Task: estimate the PET-OMat-S (machine-learned potential) result for NaGaSe2 (I-42d).
Answer: volume 27.7 Å3/atom

Q: What does MACE-MPA-0 (machine-learned potential) give for YTaCu₂Si₄ (P4mm)?
A: The volume is 15.8 Å3/atom.